Calculated properties

r2SCAN predicts that an O vacancy with 2 La substituting for 2 neighboring Hf near the a-HfO2/a-In2O3 interface (in the amorphous HfO2, 1.0 Å away from interface 1) (remark: one site in one model; shallow levels aren't counted) has a most stable defect charge state with the Fermi energy at the amorphous In2O3 valence-band edge of 2 e and an equilibrium charge state at E_F = E_C in a-In2O3 of 0.00 e.